Calculated properties

compound & space group & case & functional & remark & CO$_2$ dissociation TS energy (RPBE) [eV] \\
\hline
tetragonal Ge3 Ta5 & I4/mcm & (2 1 3)-oriented surface & RPBE & on (213), next to Ta, at a higher saddle than the lowest, with the bond at 1.31 Å & -1.22 \\